Pmmn Cu3Al(001) on P-4m2 Ga2AsP(100) [zincblende (110)] / r²SCAN+rVV10 / smallest cross-interface atomic separation: 2.23 Å / interface dipole barrier: 0.20 eV
Fm-3m PbF2(110) on Pbam PbZrO3(100) / r²SCAN+rVV10 with HSE06 band edges / hole barrier from the film into the substrate: -1.61 eV
amorphous Ba0.7B0.3O1.15 on 4H-SiC / dielectric-dependent PBE0 (remark: a learned potential made the glass) / computed insulator band gap: 5.071 eV
P6_3/mmc BaAgSb(0001) deposited on C2/c Ta2O5(100) / r²SCAN+rVV10 with HSE06 band edges / hole barrier from the film into the substrate: 4.93 eV / electron barrier from the substrate into the film: 0.60 eV
Mo substituting for Ni at the NiSi0.5Ge0.5(010)/Si0.5Ge0.5(001) interface, 1.62×10¹⁴ atoms/cm² / HSE06 (remark: an idealized interface; the same calculation in r2SCAN failed its lab check) / electron Schottky barrier height: 0.77 eV / Schottky barrier height for holes: 0.15 eV
Fm-3m LaS(100) on P2_1/c As2S3(010) / r²SCAN+rVV10 / smallest cross-interface atomic separation: 2.76 Å / interface dipole barrier: -3.08 eV
Si channel with an Y0.8Pr0.2O1.5 dielectric / dielectric-dependent PBE0 (remark: a learned potential made the glass; this method failed its lab check; 4f levels left out) / computed insulator band gap: 5.431 eV
GaMg on top of SiO2 / r2SCAN (remark: a learned potential made the glass) / effective gate work function φm,eff: 3.654 eV / vacuum WF of the gate electrode with the dielectric removed: 3.528 eV / work of adhesion Wad for rigid separation: 0.940 J m⁻²
SrZr0.5Ti0.5O3/BiInO3 heterojunction, strained to SrZr0.5Ti0.5O3 (001) / a dielectric-dependent hybrid+SOC (remark: this method failed a lab check: barrier for electrons) / electron barrier from the first layer into the second layer: 0.018 eV
P4/mmm FePt(101) on P4_2/mnm MgF2(101) / r²SCAN+rVV10 (remark: this method failed a lab check: work of separation) / W_sep: 1.17 J m⁻²
Fm-3m AgBr(100) deposited on Pnnm RuP2(101) / r²SCAN+rVV10 with HSE06 band edges / hole barrier from the film into the substrate: -1.13 eV / electron barrier from the substrate into the film: -0.23 eV
Ni(001) on WO3(−101) (monoclinic tungsten trioxide structure) / r²SCAN+rVV10 / equilibrium interfacial distance d0: 1.46 Å
(110)-oriented PtSi contact on (111)-oriented silicon, with selenium substituted for silicon at the interface, 1.3×10¹⁴ atoms/cm² / HSE06 (remark: an idealized interface; the same calculation in r2SCAN failed its lab check) / electron Schottky barrier height: 0.50 eV / Schottky barrier height for holes: 0.65 eV
I4/mcm Pt3Ge(101) on top of P4_2/mnm TiO2(101) / r²SCAN+rVV10 with HSE06 band edges (remark: this method failed a lab check: a barrier's change between two metals on one substrate) / electron injection barrier: 0.58 eV / hole injection barrier: 2.80 eV
I4/mcm Co2B(211) on P6/mmm ZrB2(0001) / r²SCAN+rVV10 / W_sep: 5.18 J m⁻² / smallest cross-interface atomic separation: 2.37 Å / contact potential difference (CPD): 0.29 eV
P-4m2 AlGaAs2(001) [zincblende (100)] deposited on F-43m BeTe(100), fit 2 / r²SCAN+rVV10 (remark: not checked against measurements) / hole barrier from the film into the substrate: -0.40 eV / electron barrier from the substrate into the film: -1.06 eV